With r2SCAN+rVV10, we obtain for Tl₅IBr₄ (#139) an occupied Br 4p band centre relative to the VBM of -2.42 eV.
Calculations on In₂Pd₄YBa (#187) with r²SCAN yield a R at λ = 450 nm of 38 %, a R at λ = 550 nm of 43 %, a R at λ = 633 nm of 56 % and a R at λ = 650 nm of 60 %.
With r2SCAN+rVV10, we obtain for C₁₃H₄F₅N (#2) a calculated minimum direct band gap of 1.93 eV.
With HSE06, we obtain for Mn₃Sn₂VP₆O₂₄ (#146) a calculated minimum direct band gap of 2.28 eV and a calculated SOC-corrected band gap of 2.27 eV.
With r2SCAN+rVV10 shifted to the HSE06 gap, we obtain for GdNaTe₄ (#125) a calculated E_onset − Eg of 0.94 eV, an energy at which direct absorption first reaches 10 per micrometre of 1.82 eV, an α_dir(589 nm) of 26 per μm and a photovoltaic efficiency limit of a 0.5 μm film from direct optical transitions of 10.4 %.
Calculations on CuTiHf₄ (#123) with r²SCAN yield a maximum ρλ over the transport axes of 21.0 ×10⁻¹⁶ Ω m².
With r2SCAN+rVV10, we obtain for Ba12Pd5Ag (C2/m) a DOS at EF of 0.60 per eV per atom.
Calculations on UNaRbBr₆ (#163) with r2SCAN+U shifted to the HSE06 gap yield an ordinary refractive index at 589 nm of 1.72 and a RI at 589 nm (along c) of 1.71.